half-Heusler LiMgAs
functional: MPB, on r2SCAN with the gap of HSE06
least pitch of two waveguides at 532 nm: 475 nm

Li1 N1 O1 Si1 [Pca2_1, orthorhombic]
functional: MPB, on r2SCAN with the gap of HSE06
least pitch of two waveguides at 532 nm: 1350 nm

La2ZnO4 [Cmce]
functional: MPB, on r2SCAN with the gap of HSE06
least pitch of two waveguides at 532 nm: 839 nm

Li1 O3 Ta1 [Pnma, orthorhombic]
functional: MPB, on r2SCAN with the gap of HSE06
least pitch of two waveguides at 532 nm: 765 nm

La3BiO6 [R-3]
functional: MPB, on r2SCAN with the gap of HSE06
least pitch of two waveguides at 532 nm: 824 nm

La2 O5 Zr1 [Pnma, orthorhombic]
functional: MPB, on r2SCAN with the gap of HSE06
least pitch of two waveguides at 532 nm: 930 nm

GaAl2N3 [Cmc21]
functional: MPB, on r2SCAN with the gap of HSE06
least pitch of two waveguides at 532 nm: 858 nm

Ga1 Ge1 O3 [P-31m, trigonal]
functional: MPB, on r2SCAN with the gap of HSE06
least pitch of two waveguides at 532 nm: 1063 nm